Simulation summary

crystal, case, functional, remark, result
ZrO2 in the tetragonal P42/nmc structure with Sc replacing 12.5% of the cations and F replacing 6.25% of the anions, "stress-free, one quasi-random Zr28Sc4O60F4 cell", r2SCAN+rVV10, -, average Born effective charge of Sc 3.96 e; average Born effective charge of Zr 5.38 e; average Born effective charge of O -2.67 e; average Born effective charge of F -1.57 e
polar orthorhombic ZrO2 (space group 29) with cation-site Sc at 6.25% and compensating O vacancies on 1.56% of the O sublattice, "(111) film at 0% biaxial strain, one quasi-random Zr30Sc2O63 cell", r2SCAN+rVV10, -, average Born effective charge of Sc 3.95 e; average Born effective charge of Zr 5.35 e; average Born effective charge of O -2.67 e
monoclinic ZrO2 of space group P21/c doped with Sc at a 3.12% cation-site fraction and Cl at a 1.56% anion-site fraction, "stress-free, one quasi-random Zr31ScO63Cl cell", r2SCAN+rVV10, -, average Born effective charge of Sc 3.86 e; average Born effective charge of Zr 5.30 e; average Born effective charge of O -2.65 e; average Born effective charge of Cl -1.17 e
"scandium-doped HfO2, monoclinic P21/c polymorph, 18.8% cation-site substitution, 4.69% of O sites vacant as compensation", "stress-free, one quasi-random Hf26Sc6O61 cell", r2SCAN+rVV10, -, average Born effective charge of Sc 3.87 e; average Born effective charge of Hf 5.03 e; average Born effective charge of O -2.52 e
polar orthorhombic ZrO2 (space group 29) with cation-site Sc at 6.25% and compensating O vacancies on 1.56% of the O sublattice, "stress-free, one quasi-random Zr30Sc2O63 cell", r2SCAN+rVV10, -, average Born effective charge of Sc 3.95 e; average Born effective charge of Zr 5.35 e; average Born effective charge of O -2.67 e
monoclinic (P21/c) HfO2 with Sc on 12.5% of the cation sites and F on 6.25% of the anion sites, "stress-free, one quasi-random Hf28Sc4O60F4 cell", r2SCAN+rVV10, -, average Born effective charge of Sc 3.91 e; average Born effective charge of Hf 5.08 e; average Born effective charge of O -2.53 e; average Born effective charge of F -1.51 e
tetragonal (P42/nmc) Hf0.5Zr0.5O2:Sc with Sc at a cation-site fraction of 6.25% and compensating V_O at an O-site fraction of 1.56%, "clamped to the polar phase's (111) plane at -2% biaxial strain, in its own lowest orientation, one quasi-random Hf15Zr15Sc2O63 cell", r2SCAN+rVV10, "the tetragonal cell is distorted, and is tetragonal only on average", average Born effective charge of Sc 3.93 e; average Born effective charge of Hf 5.21 e; average Born effective charge of Zr 5.32 e; average Born effective charge of O -2.63 e
"HfO2 (polar orthorhombic, No. 29) doped with Sc and Nb on 3.12% and 3.12% of the cation sites respectively", "stress-free, one quasi-random Hf30ScNbO64 cell", r2SCAN+rVV10, -, average Born effective charge of Sc 4.04 e; average Born effective charge of Hf 5.22 e; average Born effective charge of Nb 6.17 e; average Born effective charge of O -2.60 e
tetragonal (P42/nmc) HfO2:Sc with Sc at a cation-site fraction of 12.5% and compensating V_O at an O-site fraction of 3.12%, "clamped to the polar phase's (111) plane at 0% biaxial strain, in its own lowest orientation, one quasi-random Hf28Sc4O62 cell", r2SCAN+rVV10, "the tetragonal cell is distorted, and is tetragonal only on average", average Born effective charge of Sc 3.88 e; average Born effective charge of Hf 5.19 e; average Born effective charge of O -2.59 e
"scandium-doped Hf0.5Zr0.5O2, monoclinic P21/c polymorph, 12.5% cation-site substitution, 3.12% of O sites vacant as compensation", "clamped to the polar phase's (001) plane at -2% biaxial strain, in its own lowest orientation, one quasi-random Hf14Zr14Sc4O62 cell", r2SCAN+rVV10, -, average Born effective charge of Sc 3.90 e; average Born effective charge of Hf 5.13 e; average Born effective charge of Zr 5.19 e; average Born effective charge of O -2.58 e
polar orthorhombic HfO2 (space group 29) with cation-site Sc at 6.25% and compensating O vacancies on 1.56% of the O sublattice, "(111) film at +3% biaxial strain, one quasi-random Hf30Sc2O63 cell", r2SCAN+rVV10, -, average Born effective charge of Sc 3.90 e; average Born effective charge of Hf 5.17 e; average Born effective charge of O -2.59 e
"(Sc, V)-codoped t-ZrO2 (P42/nmc) with dopants on 6.25% and 6.25% of cation sites, respectively", "stress-free, one quasi-random Zr28Sc2V2O64 cell", r2SCAN+rVV10, "the cell is held, and may deform if free", average Born effective charge of Sc 4.12 e; average Born effective charge of Zr 5.47 e; average Born effective charge of V 4.88 e; average Born effective charge of O -2.67 e